We ran rev-vdW-DF2 on the band of the antisymmetric Si-Cl stretch of Cl bonded to Si (2 modes per cell) at the reacting site after the step Si-H* + SiCl4 → Si-SiCl3* + HCl on Si(100)-(2×1), with one H on each dimer atom (1.2 nm² cell) (remark: not checked against measurements; the product may have lower forms) and found that its infrared intensity (per cell, field normal to the surface) is 17 km/mol.

When the band of the symmetric N-H stretch of weakly hydrogen-bonded NH2 bonded to Si (one mode per cell) at the reacting site after the step N-H* + SiMe2(NMe2)2 → N-SiMe(NMe2)2* + CH4 on (0001) surface of β-Si3N4 bearing 6.0 NH2 and 6.0 NH per square nanometer (1.5 nm² cell) is calculated with r²SCAN+rVV10 (remark: not checked against measurements; the product may have lower forms), the infrared intensity (per cell, field normal to the surface) is 22 km/mol.

We ran DFT (PBEsol) on the band of the O-H stretch of weakly hydrogen-bonded OH bonded to Si (the lower in wavenumber of 2 such; one mode per cell) at the reacting site before the step O-MoCl4* + H2O → O-MoCl3(OH)* + HCl (earlier: MoCl5 binds at O-H and loses Cl as HCl) on alpha-cristobalite SiO2 (101) surface carrying 4.9 × 10¹⁴ single silanols/cm² (1.6 nm² cell) (remark: not checked against measurements) and found that its infrared intensity (per cell, field normal to the surface) is 170 km/mol.